Computed values

With GGA-PBEsol, we obtain for substitutional iron on the scandium site (site 2 of 2) in Sc2PbZrO6 [R3] (1 out of 8) a total magnetic moment per cell of 5 μ_B and a maximum site-projected spin moment of 3.855 μ_B.
Calculations on the (100) face of CsCaBr3 (cesium calcium bromide) [Cmcm] (6.4 Å thick) with GGA-PBEsol yield a surface energy of 0.30 J m-2.
With r²SCAN, we obtain for BaPt2CuGa4(10-10) surface [R-3m] (3.7 Å thick) a surface energy of 0.99 J m-2.
With HSE, we obtain for the (100) surface of BaLaAu4 [I-4m2] (4.2 Å film) a WF of 3.25 eV.
With HSE, we obtain for SrGaAlSe4(100) surface [P4/nbm] (15.3 Å thick) a calculated energy gap of 3.00 eV.
With PBEsol+DMFT, we obtain for MgMnIn4Se3S5 [Cm] a calculated energy gap of 0.72 eV.
Calculations on the (11-20) surface of CoNiAl6 [R3m] (5.5 Å film) with r²SCAN yield a net magnetization of 0.27 μ_B/atom.
With DFT-LDA, we obtain for rock-salt tantalum carbide an average DOS within approximately ±0.4 eV of the Fermi level of 0.317 states/eV per atom.
Calculations on NbNi2Al(110) surface [P4/mmm] (9.8 Å thick) with GGA-PBEsol yield an average DOS within approximately ±0.2 eV of the Fermi level of 0.677 states/eV per atom.
With DD-PBE0+SOC, we obtain for a neutral tellurium vacancy (3-fold site) in Rb2SnZn2Te4 [P-1] (simulation box of 27 atoms) a calculated max. energy gap near EF of 0.831 eV and a calculated energy gap between occupied and unoccupied states of 0.831 eV.
Calculations on Sn4Si3Ge5 [Cm] with MACE-MPA-0 (machine-learned potential) yield an enthalpy of formation of 0.07 eV atom⁻¹.
With GGA-PBEsol, we obtain for Co3NiCu2 [P-6m2] a lowest optical-branch frequency at the BZ center (negative for an imaginary mode) of 64.73 cm^-1.
Calculations on a sheet of HgHI [P1] (1 layer) with DFT-LDA yield a conduction band minimum below the vacuum level of 4.28 eV.
Calculations on Ti3Rh4Au(10-10) surface [R-3m] (3.8 Å thick) with HSE yield a calculated energy gap of 0.00 eV.
With r²SCAN, we obtain for RbAgC2(110) surface [P4/mmm] (15.8 Å thick) a conduction band minimum below the vacuum level of 2.36 eV.
Calculations on the (010) surface of CoRhAs2 [P21/m] (3.5 Å film) with r²SCAN yield a surface energy of 0.55 J m-2.